{"formula": "MgCoP₄O₁₂", "sg": "#15", "case": "(100) surface plane, outermost layer O (out of PO), subsurface half a layer of Co, O, P (out of PO) and O, from the bulk band edges", "xc": "r2SCAN+U", "electron affinity χ [eV]": 4.41}
{"formula": "LaY₃S₆", "sg": "#11", "case": "(301̄) surface plane, outermost layer S, subsurface 2 S, from the bulk band edges", "xc": "HSE06 hybrid DFT", "electron affinity χ [eV]": 4.74}
{"formula": "Mg₄MnO₅", "sg": "#12", "case": "(101) surface plane, outermost layer Mg₄MnO₅, subsurface Mg₄MnO₅, from the bulk band edges", "xc": "HSE06 hybrid DFT", "electron affinity χ [eV]": 0.18}
{"formula": "BT4 (BaTi₄O₉)", "sg": "#59", "case": "(001) surface plane, outermost layer 2 O, subsurface O, from the bulk band edges", "xc": "HSE06 hybrid DFT", "electron affinity χ [eV]": 3.84}
{"formula": "rock-salt CrN", "sg": "Fm-3m", "case": "(111) surface, ending in half a plane of N over Cr, from the bulk band edges", "xc": "r2SCAN meta-GGA", "electron affinity χ [eV]": 5.71}
{"formula": "Cs2KFeF6", "sg": "Fm-3m", "case": "(110) surface, ending in 2 F over Cs2KFeF2, from the bulk band edges", "xc": "r2SCAN+U", "electron affinity χ [eV]": 3.26}
{"formula": "Sr2CuGaO3S", "sg": "P4/nmm", "case": "(101) surface, ending in O over Ga, from the bulk band edges", "xc": "r2SCAN meta-GGA", "electron affinity χ [eV]": 2.75}
{"formula": "Ba₃Al₄O₉", "sg": "#2", "case": "(100) surface plane, outermost layer BaO, subsurface Ba, from the bulk band edges", "xc": "HSE06 hybrid DFT", "electron affinity χ [eV]": 0.22}
{"formula": "Sr₂MnMoO₆", "sg": "#87", "case": "(101) surface plane, outermost layer half a layer of Mn, subsurface O, from the bulk band edges", "xc": "r2SCAN+U", "electron affinity χ [eV]": 2.35}
{"formula": "Sr7Mn4O12", "sg": "P21/c", "case": "(011) surface, ending in half a plane of O over O, from the bulk band edges", "xc": "r2SCAN+U", "electron affinity χ [eV]": 1.54}
{"formula": "MgBeO₂", "sg": "#33", "case": "(100) surface plane, outermost layer MgO, subsurface Be, from the bulk band edges", "xc": "r2SCAN meta-GGA", "electron affinity χ [eV]": 0.52}
{"formula": "B₂S₂O₉", "sg": "#5", "case": "(001) surface plane, outermost layer O, subsurface SO, from the bulk band edges", "xc": "HSE06 hybrid DFT", "electron affinity χ [eV]": 1.68}